LDA predicts that the silver zirconium selenide Ag3ZrSe4 in No. 42 has a density of states within about 0.4 eV of the Fermi level of 0.629 states/eV per atom.

GGA-PBEsol gives Pt4CuGa in C2/m a formation energy of -0.3 eV/atom.

r²SCAN predicts that the (11-20) facet of Ti3VC2Sb2 in No. 156 (4.8 Å thin film) has a surface energy of 1.8 J/m2.

GGA-PBEsol predicts that Ba4S3O in No. 215 has a mean electron effective mass of 0.39 m_e.

BLYP predicts that the (110) surface of Mg2Y3Ag in P4/mmm (5.2 Å film) (remark: doubtful: it includes the strain energy of another functional's geometry) has a surface energy of 0.8 J/m2.

BEEF-vdW predicts that the (001) facet of hafnium molybdenum germanide HfMoGe in No. 62 (12.4 Å thin film) has a density of states within about 0.2 eV of the Fermi level of 0.539 states/eV per atom.

HSE predicts that a neutral Cu vacancy in La2CuAl3 in P63/mmc (36-atom cell, from the pure elements) (remark: doubtful: it includes the strain energy of another functional's geometry) has a formation energy of 1.7 eV.

LDA predicts that the titanium vanadium carbide TiV2C2 in No. 71 has a theoretical band gap of 0.0 eV.

r2SCAN+rVV10 gives the Ir-Co-Al compound IrCo4Al5 in No. 65 a volume of 12 Å³/atom.

GGA-PBEsol gives the (11-20) surface of RhAl3 in P63/mmc (10.6 Å film) a density of states within about 0.2 eV of the Fermi level of 0.303 states/eV per atom.

HSE06+D3 predicts that a 2D form of ordered Hf0.75Zr0.25S2 in No. 166 (1L nanosheet) has a mean distance to the nearest neighbour of 2.538 Å, a height between the outermost atoms of 2.873 Å and a lattice constant a of 7.265 Å.

HSE predicts that the (11-20) facet of ordered In0.5Al1.5NP in No. 156 (5.3 Å thin film) has a theoretical smallest direct gap of 1.919 eV.

PET-OMat-S (machine-learned potential) predicts that an Y dopant on a Ba site (Y_Ba) in Ruddlesden-Popper Ba2SnO4 (on 1 of 10 sublattice sites) has a substitution energy of -0.4 eV.

r²SCAN predicts that the (001) facet of orthorhombic CsO4I in No. 62 (7.2 Å thin film) has a surface energy of 0.1 J/m2.

r²SCAN gives the (010) facet of cesium barium iodide Cs2BaI4 in No. 12 (10.1 Å thin film) a surface energy of 0.2 J/m2.

evGW0@r2SCAN predicts that Si substituting for W (site 2 of 2) in monoclinic WO3 in P21/c (1 in 8) (remark: doubtful: the k-mesh, or the interpolation on it, may be too coarse) has a theoretical widest gap near the Fermi level of 1.584 eV and a theoretical gap between filled and empty levels of 1.584 eV. When WO3 (P21/c) is measured, the band gap is 2.7 eV (n-type).